We ran DFT (r2SCAN) on WFe3 [P63/mmc] (NSP calculation) and found that its calculated band gap is 0.00 eV.
When KFeCrV2O8(OH) [P21/m] is calculated with DFT (r2SCAN), the calculated band gap is 1.50 eV.
When CsPt2In [C2/c] is calculated with hybrid DFT (HSE06), the calculated band gap is 0.00 eV.
We ran DFT (r2SCAN) on NbReCo [Imma] and found that its calculated band gap is 0.00 eV.